| compound | symmetry | case | method | remark | result |
|---|---|---|---|---|---|
| Hf4Mn2FeCo5 | C2/m | - | HISS | - | calculated energy band gap 0.00 eV |
| Mg4ZnIn5 (101) | P4/mmm | 9.4 Å thick film | PET-MAD-S 1.6 (machine-learned potential) | - | surface formation energy 0.62 J m⁻² |
| Cd5HgSe4Te2 | Cm | neutral Cd_Te defect (next to 4 Cd), 36 atoms per supercell, pure elements as reference | r2SCAN-L | doubtful: it includes the strain energy of another functional's geometry | E_f 2.66 eV |
| Ag5Cu4 | P-3m1 | neutral V_Cu defect (next to 3 Ag and 9 Cu), 36-site supercell | DFT (PBEsol) | - | D(E) averaged from about 0.4 eV below to about 0.4 eV above E_F 0.289 states/eV per atom |